With r²SCAN, we obtain for Sm3MgAlS7 (P63) an average electron effective mass of 1.70 m_e.
With r²SCAN, we obtain for LiBaAgS2 (Cmme) an average electron effective mass of 0.42 m_e.
With r²SCAN+U, we obtain for Ca2AlMoO6 (P21/c) an average electron effective mass of 1.90 m_e.
With r²SCAN, we obtain for CaEu(CN2)Br2 (Cm) an average electron effective mass of 1.60 m_e.
Calculations on CsTlCdCl6 (P312) with r²SCAN+rVV10 yield an average electron effective mass of 1.50 m_e.
With r²SCAN+rVV10, we obtain for Cs2LaTbS4 (P2/m) an average electron effective mass of 0.54 m_e.
With r²SCAN, we obtain for Na2Mn2S3 (C2/c) an average electron effective mass of 4.50 m_e.
With r²SCAN, we obtain for TeO3 (Pna21) an average electron effective mass of 0.41 m_e.